Nb36PdSi23 (#25), treated as non-magnetic by r²SCAN → ΔHf -0.69 eV atom⁻¹
Cs2ZrSe3 (#63) by r2SCAN+rVV10 → ΔHf -1.64 eV atom⁻¹
Tb4Sb3Te (Pm-3m) by r2SCAN+rVV10 → ΔHf -1.50 eV atom⁻¹
inverse perovskite LiSrH3 (Pm-3m) by r²SCAN → ΔHf -0.61 eV atom⁻¹
Na3Fe5O9 (#15) by HSE06 → ΔHf -1.78 eV atom⁻¹
Zn15BeTa8N24 (P1) by r2SCANh → ΔHf -0.73 eV atom⁻¹
Zn2GaPN4 (I-4) by r²SCAN → ΔHf -0.59 eV atom⁻¹
Ba6HfO8 (#225) by r²SCAN → ΔHf -3.00 eV atom⁻¹
Ga2VO4 (#91) by HSE06 → ΔHf -2.14 eV atom⁻¹
Ca2MgPd2 (#71) by r²SCAN → ΔHf -0.66 eV atom⁻¹
NiZn3 (#139) by r²SCAN → ΔHf -0.17 eV atom⁻¹
La3GaOS5 (#62) by r²SCAN → ΔHf -2.36 eV atom⁻¹
Na2ZrI6 (#148) by r2SCAN+rVV10 → ΔHf -1.25 eV atom⁻¹
BaCu3O4 (#65) by r2SCAN+U → ΔHf -1.35 eV atom⁻¹
Ag2HgGeSe2S2 (#5) by r2SCAN+rVV10 → ΔHf -0.25 eV atom⁻¹
Ba2Bi3 (#71) by r2SCAN+rVV10 → ΔHf -0.95 eV atom⁻¹
CdAl4As4Se (#160) by r²SCAN → ΔHf -0.64 eV atom⁻¹
PbGa2O4 (#40) by HSE06 → ΔHf -1.72 eV atom⁻¹
YIr4B4 (P42/nmc) by r²SCAN → ΔHf -0.55 eV atom⁻¹
Ag2CdSiTe4 (I-4) by r²SCAN → ΔHf -0.23 eV atom⁻¹
Ca7CoPt24O48 (#65) by r²SCAN → ΔHf -1.18 eV atom⁻¹
Pr2Pd2Ag (P4/mbm) by r²SCAN → ΔHf -0.67 eV atom⁻¹
SrMn2F6 (#162) by r2SCAN+U+rVV10 → ΔHf -3.34 eV atom⁻¹
MgCd3S4 (#31) by HSE06+D3 → ΔHf -0.96 eV atom⁻¹
Cu2CdGeTe2Se2 (#5) by r2SCAN+rVV10 → ΔHf -0.29 eV atom⁻¹
HfTiAl (#194) by r²SCAN → ΔHf -0.29 eV atom⁻¹
BaZn(CO3)F2 (#176) by r²SCAN → ΔHf -2.57 eV atom⁻¹
RbZn2Sb2 (I4/mmm) by r²SCAN → ΔHf -0.34 eV atom⁻¹
Pb2HfF8 (#12) by r²SCAN → ΔHf -3.25 eV atom⁻¹
Al2SnTe (#122) by r2SCAN+rVV10 → ΔHf -0.14 eV atom⁻¹
Ca16N8BrF7 (P-1) by HSE06 → ΔHf -1.96 eV atom⁻¹
MnAlGe (#44) by r²SCAN → ΔHf -0.07 eV atom⁻¹